According to r²SCAN+U, monoclinic Ni5O6 [C2/m] has a bulk elastic modulus of 165 GPa.
According to r²SCAN, tetragonal Ca3La [P4/nmm] has a bulk elastic modulus of 19 GPa.
At the r²SCAN level, hexagonal Y3Mg3CuAu2 [P-62m] shows a bulk elastic modulus of 72 GPa.
According to r²SCAN+rVV10, monoclinic BiMnIn2Se6 [C2/c] has a bulk elastic modulus of 49 GPa.
According to r²SCAN, ScHfZrCu [P4mm] has a bulk elastic modulus of 89 GPa.
At the r²SCAN level, tetragonal FeCoGa2 [I4/mmm] shows a bulk elastic modulus of 156 GPa.
According to r²SCAN+U, Ti5O8 [P1] has a bulk elastic modulus of 183 GPa.
According to r²SCAN, tetragonal Sr4Ti3IrO12 [P4/m] has a bulk elastic modulus of 188 GPa.